According to DFT-r2SCAN, PtZn2Ga in P63/mmc has a shear modulus of 47.5 GPa, a Young's modulus of elasticity of 128 GPa, a Poisson's ratio σ of 0.34, a density ρ of 10.5 g/cc, a bulk modulus of elasticity of 133 GPa and a universal anisotropy of 0.37. At the DFT-r2SCAN level, YTaIr in Imma shows a shear modulus of 69.7 GPa, a Young's modulus of elasticity of 184 GPa, a Poisson's ratio σ of 0.32, a density ρ of 13 g/cc, a bulk modulus of elasticity of 168 GPa and a universal anisotropy of 0.33. According to DFT-r2SCAN, LaIrCuGe2 in I-4m2 has a shear modulus of 40.3 GPa, a Young's modulus of elasticity of 108 GPa, a Poisson's ratio σ of 0.34, a density ρ of 9.65 g/cc, a bulk modulus of elasticity of 116 GPa and a universal anisotropy of 1.1. At the DFT-r2SCAN level, HfZrAg2 in P4mm shows a shear modulus of 52.8 GPa, a Young's modulus of elasticity of 138 GPa, a Poisson's ratio σ of 0.31, a density ρ of 10.3 g/cc, a bulk modulus of elasticity of 121 GPa and a universal anisotropy of 1.0.